[r²SCAN] cubic GaSb (F4̄3m, no. 216), stretched along [100] with all other stress components relaxed to a constant 4 GPa hydrostatic pressure, stress and strain in excess of their hydrostatic values (remark: on a k-mesh that may miss the band edges): calculated band gap (at 0% tensile strain) = 0.82 eV, calculated band gap (at 1% tensile strain) = 0.78 eV, calculated band gap (at 2.5% tensile strain) = 0.71 eV, calculated band gap (at 5% tensile strain) = 0.56 eV, calculated band gap (at 7.5% tensile strain) = 0.36 eV, calculated band gap (at 10% tensile strain) = 0.14 eV
[LC-ωPBE-D3(BJ)/SMD//B3LYP-D4] the aqueous cleavage of the Si-O bond of SiF3-OSi(OH)3 (a cluster model of SiO2) by OH⁻, 1 further explicit water, etchant at 1 mol/L, a second alternative to the lowest path found, associative path (remark: this method missed its lab check; with so few waters the barrier may be far off): Gibbs energy barrier at 25 °C (largest rise from the reactants or any minimum reached first) = 96.2 kJ/mol